Simulation summary

| formula | space group | method | E_hull [meV per atom] | crystal binding energy relative to isolated atoms [eV/atom] | density [g/cm3] |
|---|---|---|---|---|---|
| olivine-type Mg2Se4Si | - | r2SCAN meta-GGA | 0.0 | 3.69 | 3.97 |
| NiSc7Br12 (nickel scandium bromide) | R-3 | r2SCAN+rVV10 | 0.0 | 4.31 | 4.28 |